Compound, Space group, Method, Mean density of states in a window of roughly ±0.2 eV centred on EF [states/eV per atom]
GaAlNBi, P3m1, r²SCAN, 0.254